First-principles data

At the r2SCAN+rVV10//rev-vdW-DF2 level, the Langmuir–Hinshelwood step acac(a) + HCOOH(a) → Hacac(a) + HCOO(a) over Ru(10-15) (Hacac: acetylacetone (enol), acac: acetylacetonate) (remark: the same calculation in rev-vdW-DF2 missed its lab check; the barrier may be too low, as DFT didn't follow the whole path) shows an activation barrier from the separately adsorbed reactants of 0.39 eV.
According to rev-vdW-DF2, the reaction MoH2Cp2* + O* → MoH2(cyclo[CCHCHCHCH])(Cp)* + OH* on Mo(110) (remark: this method missed its lab check; a lower minimum lies just before the saddle; the top lies below the separated reactants or products) has an activation barrier from the separately adsorbed reactants of -0.09 eV.